Simulation summary

| Formula | System | Functional | Substitution energy E_sub [eV] |
|---|---|---|---|
| monoclinic arsenic(III) telluride | Fe-for-Te substitution (site 3 of 3), site fraction 1/18 | r²SCAN+rVV10 | 2.2 |